{"compound": "Cd5SSeTe3", "space_group": "R3m", "system": "R3m order with 7% unlike pairs", "method": "SevenNet-l3i5 (machine-learned potential)", "energy relative to the R3m order with 14% unlike pairs [meV/atom]": 0.334}
{"compound": "rhombohedral Mg₃Hg₄Se₇", "space_group": "R3m", "system": "R3m order with 43% unlike pairs", "method": "OFR2", "remark": "doubtful: it includes the strain energy of another functional's geometry", "energy relative to the R3m order with 14% unlike pairs [meV/atom]": 2.369}
{"compound": "rhombohedral InGaAl₃Sb₅", "space_group": "R3m", "system": "R3m order with 7% unlike pairs", "method": "DFT (r2SCAN)", "energy relative to the R3m order with 14% unlike pairs [meV/atom]": 0.158}
{"compound": "rhombohedral GaAl₃BAs₅", "space_group": "R3m", "system": "R3m order with 7% unlike pairs", "method": "DFT-PBEsol", "energy relative to the R3m order with 14% unlike pairs [meV/atom]": 4.699}